Calculated properties

clean β-Si₃N₄(0001) surface, F atom (in F3Si; bonded to Si; one of 2 alike) of reacted SiF4 (split into F3Si (on N and Si) and F (on Si)), areal coverage of 0.67 per square nanometer
functional: HSE06 ΔSCF on r2SCAN+rVV10 geometries
remark: not checked against measurements; the surface is metastable, as it has a lower form; other products may be lower
core-level F 1s binding-energy shift (relative to F bonded to Si in gaseous SiF4): -1.41 eV